{"compound": "intermetallic Ta5W4Ni", "space_group": "No. 123", "method": "r2SCAN", "heat of formation [eV per atom]": -0.09}
{"compound": "intermetallic TiRhPtZn", "space_group": "No. 119", "method": "LDA", "remark": "doubtful: it includes the strain energy of another functional's geometry", "heat of formation [eV per atom]": -0.76}
{"compound": "SnSiC2", "space_group": "No. 160", "method": "rev-vdW-DF2", "heat of formation [eV per atom]": 0.60}
{"compound": "Ti2Te", "space_group": "Cmcm", "method": "r2SCAN", "remark": "doubtful: it includes the strain energy of another functional's geometry", "heat of formation [eV per atom]": -0.45}
{"compound": "SnGaH5", "space_group": "Immm", "method": "PBEsol", "heat of formation [eV per atom]": 0.31}
{"compound": "Cs2MoBr5I", "space_group": "No. 107", "method": "PBEsol", "heat of formation [eV per atom]": -1.27}
{"compound": "intermetallic Co7Ni", "space_group": "No. 225", "method": "SevenNet-0 (machine-learned potential)", "heat of formation [eV per atom]": 0.00}
{"compound": "Sn4GeTe5", "space_group": "I4/mmm", "method": "r2SCAN", "heat of formation [eV per atom]": -0.20}
{"compound": "Hg4SSeTe2", "space_group": "No. 82", "method": "MACE-MPA-0 (machine-learned potential)", "heat of formation [eV per atom]": -0.17}
{"compound": "calcium cobalt platinum nitride Ca2CoPtN", "space_group": "No. 123", "method": "RPA@r2SCAN", "heat of formation [eV per atom]": -0.63}
{"compound": "thallium tin fluoride Tl2SnF6", "space_group": "No. 225", "method": "SevenNet-l3i5 (machine-learned potential)", "heat of formation [eV per atom]": -2.28}
{"compound": "CdGeAs2", "space_group": "No. 115", "method": "PET-OMat-S (machine-learned potential)", "heat of formation [eV per atom]": -0.03, "experimental value": "CdGeAs2 (I-42d): formation enthalpy -64.8 kJ/mol"}